Computed values

Tl3BS3 (space group P21/m), Pb on Tl's site, site 4f at 0.28 0.55 0.67 | HSE06 hybrid DFT | (0/+) defect level above the top of the valence band: 1.76 eV | (0/+) defect level below the bottom of the conduction band: 0.00 eV
Ca$_{9}$CdO$_{10}$ (space group C2/m, #12), Li at the Cd position, at the chemical potential limit most favorable to the defect | r2SCAN with HSE06 band edges (remark: further charges may be stable) | ΔE$_{f}$(q = +1) with the Fermi energy at the VBM: 2.28 eV | ΔE$_{f}$(q = 0) with the Fermi energy at the VBM: 1.65 eV | ΔE$_{f}$(q = -1) with the Fermi energy at the VBM: 2.56 eV
K$_{3}$Ge(OH)S$_{3}$·H$_{2}$O (space group P$\bar{1}$, #2), Al at the Ge position | r2SCAN with HSE06 band edges (remark: further charges may be stable) | (-/0) defect level above the top of the valence band: 1.75 eV | (-/0) defect level below the bottom of the conduction band: 2.52 eV
palladium(II) selenite (space group P2$_{1}$/m, #11), vacant Pd site, in equilibrium with the host's decomposition products | r2SCAN+rVV10 with HSE06 band edges (remark: further charges may be stable) | ΔE$_{f}$(q = -1) with the Fermi energy at the VBM: 3.51 eV | ΔE$_{f}$(q = -2) with the Fermi energy at the VBM: 4.60 eV
Ca$_{5}$Ge$_{3}$O$_{11}$ (space group P$\bar{1}$, #2), vacant O site, 2i site at (0.29, 0.99, 0.1) | r2SCAN with HSE06 band edges (remark: further charges may be stable) | emission FWHM at 300 K for electron capture in charge state +1: 0.71 eV
Ti$_{2}$Pt$_{2}$SnSi (space group Pm, #6), N at the Si position, 1a site at (0.25, 0, 0.24) | HSE06 hybrid DFT | (-/0) defect level above the top of the valence band: 0.50 eV | (-/0) defect level below the bottom of the conduction band: 0.93 eV | (2-/-) defect level above the top of the valence band: 0.68 eV | (2-/-) defect level below the bottom of the conduction band: 0.75 eV | (3-/2-) defect level above the top of the valence band: 1.10 eV | (3-/2-) defect level below the bottom of the conduction band: 0.33 eV
Cd$_{2}$TeSe (space group P$\bar{4}$m2, #115), F at the Se position | HSE06 hybrid DFT | (0/+) defect level above the top of the valence band: 1.34 eV | (0/+) defect level below the bottom of the conduction band: 0.01 eV
bixbyite yttrium sesquioxide, $\mathrm{Cl_{i}}$ diffusion, charge state +1 | CCSD(T) embedded in RPA+ (remark: this method missed its lab check) | migration energy for three-dimensional diffusion: 1.70 eV
scheelite SrWO4 (space group I41/a), interstitial Sr | DD-RSH-CAM (remark: further charges may be stable) | (+/2+) defect level above the top of the valence band: 5.01 eV | (+/2+) defect level below the bottom of the conduction band: 2.91 eV | (0/+) defect level above the top of the valence band: 6.17 eV | (0/+) defect level below the bottom of the conduction band: 1.76 eV
BaNbSbO$_{6}$ (space group P$\bar{3}$1c, #163), vacant O site | r2SCAN with HSE06 band edges (remark: further charges may be stable) | (0/2+) defect level above the top of the valence band: 2.41 eV | (0/2+) defect level below the bottom of the conduction band: 1.79 eV
(101)-oriented NdPS surface (space group Pnma, #62), top layer Nd, then Nd and S | r2SCAN meta-GGA | outward shift δz of outer Nd atoms with respect to mid-slab: -0.32 Å
Hf$_{3}$O$_{3}$N$_{2}$ (space group Cm, #8), C at the O position, 2a site at (0.11, 0, 0.18) | HSE06 hybrid DFT (remark: further charges may be stable) | (2-/4+) defect level above the top of the valence band: 2.03 eV | (2-/4+) defect level below the bottom of the conduction band: 2.52 eV
(001)-oriented Pd$_{3}$Be surface (space group Cmcm, #63), top layer Pd, then PdBe | r2SCAN meta-GGA | outward shift δz of outer Pd atoms with respect to mid-slab: -0.14 Å
fibrous red P (space group P-1), C on P's site, site 2i at 0.04 0.1 0.35, in the growth that favours it most | r2SCAN+rVV10 with HSE06 band edges | ΔE$_{f}$(q = +1) with the Fermi energy at the VBM: 2.27 eV | ΔE$_{f}$(q = 0) with the Fermi energy at the VBM: 1.83 eV | ΔE$_{f}$(q = -1) with the Fermi energy at the VBM: 2.88 eV
Be$_{2}$Ge$_{2}$As$_{3}$P (space group C2, #5), vacant P site | r2SCAN with HSE06 band edges (remark: further charges may be stable) | N$_{unpaired}$ (q = 0): 1 | N$_{unpaired}$ (q = -1): 0.00
tetradymite (Bi$_{2}$Te$_{2}$S), Sn at the Bi position | r2SCAN+rVV10 with HSE06 band edges (remark: further charges may be stable) | ZPL (e⁻ capture at q = 0): 0.47 eV | E$_{rel}$ (e⁻ capture at q = 0): 0.22 eV | average vibrational quantum for electron capture by a centre of charge 0: 18 meV | Huang–Rhys factor (lower bound) for electron capture in the 0 charge state: 12.0 | classical barrier for nonradiative electron capture in the 0 charge state: 0.07 eV
Mg$_{3}$ZnO$_{4}$ (space group P$\bar{4}$3m, #215), vacant O site, at the chemical potential limit most favorable to the defect | r2SCAN with HSE06 band edges (remark: further charges may be stable) | defect formation energy with E$_{F}$ halfway between the VBM and CBM: 2.06 eV
diantimony trisulfide (space group C2/m, #12), O at the S position, 4i site at (0.29, 0, 0.37), under the growth conditions most favorable for the defect | r2SCAN+rVV10 with HSE06 band edges (remark: further charges may be stable) | defect formation energy with E$_{F}$ halfway between the VBM and CBM: 0.68 eV
(100)-oriented A15 V$_{3}$Ge surface (space group Pm$\bar{3}$n, #223), top layer a half layer of V, then V$_{2}$Ge | r2SCAN meta-GGA | half the trace of the surface stress tensor (tensile positive): 2.9 N/m
rutile SnO2 (space group P42/mnm), N on O's site next to Ta on Sn's site | PBE0 (remark: N_O–Ta_Sn(+6) may not be converged; the host may rearrange around N_O–Ta_Sn(+6)) | (+/6+) defect level above the top of the valence band: 1.00 eV
Pb$_{6}$B$_{10}$O$_{21}$ (space group P$\bar{1}$, #2), O self-interstitial, at the chemical potential limit most favorable to the defect | r2SCAN with HSE06 band edges (remark: further charges may be stable) | defect formation energy with E$_{F}$ halfway between the VBM and CBM: 1.31 eV
(110)-oriented Sc$_{2}$FeRh$_{5}$B$_{2}$ surface (space group P4/mbm, #127), top layer 2 Fe, then ScRh$_{2}$ | r2SCAN meta-GGA | work function Φ: 3.8 eV
NdAuSn (space group P63mc), (10-10) surface, ending in half a plane of Nd over AuSn | r2SCAN meta-GGA | work function Φ: 2.3 eV
(103)-oriented CaCo$_{2}$Si$_{2}$ surface (space group I4/mmm, #139), top layer Co, then Si | r2SCAN meta-GGA | surface energy per unit area: 1.6 J m-2
HgCdTe2 (space group Pbcn) | r2SCAN+rVV10 | cell volume per atom: 33 Å³ per atom
(101)-oriented Cd$_{2}$SnSiP$_{4}$ surface (space group I$\bar{4}$, #82), top layer a half layer of P, then Cd, from the bulk band edges | HSE06 hybrid DFT | ionization potential (IP): 5.8 eV
(010)-oriented bismuth disulfide surface (space group C2/m, #12), top layer BiS$_{2}$, then BiS$_{2}$, from the bulk band edges | HSE06 hybrid DFT | CBM depth below vacuum: 3.9 eV
YPd5Al2 (space group I4/mmm), (103) surface, ending in Pd over Pd and Pd and, on the other side, ending in Al over Pd | r2SCAN meta-GGA | γ$_{avg}$: 1.79 J m-2 | directionally averaged mean tensile surface stress f: 1.0 N/m
(110)-oriented MgIn$_{2}$SnAs$_{4}$ surface (space group I$\bar{4}$2m, #121), top layer In$_{2}$As$_{2}$, then MgSnAs$_{2}$, from the bulk band edges | r2SCAN+rVV10 | CBM depth below vacuum: 4.7 eV
(101)-oriented CaCu$_{2}$Ge$_{2}$ surface (space group I4/mmm, #139), top layer Cu, then Ge | r2SCAN meta-GGA | work function Φ: 4.9 eV
AgCd$_{2}$AlO$_{4}$ (space group I$\bar{4}$2m, #121), Al on the Cd site | r2SCAN with HSE06 band edges | (0/+) defect level above the top of the valence band: 1.34 eV | (0/+) defect level below the bottom of the conduction band: 0.02 eV
Sr2GaAlSe5 (space group Cmc21), F on Se's site, site 4a at 0 0.28 0.02, in the growth that favours it most | r2SCAN+rVV10 with HSE06 band edges | ΔE$_{f}$(q = +1) with the Fermi energy at the VBM: -0.37 eV | ΔE$_{f}$(q = 0) with the Fermi energy at the VBM: 1.87 eV | ΔE$_{f}$(q = -1) with the Fermi energy at the VBM: 4.67 eV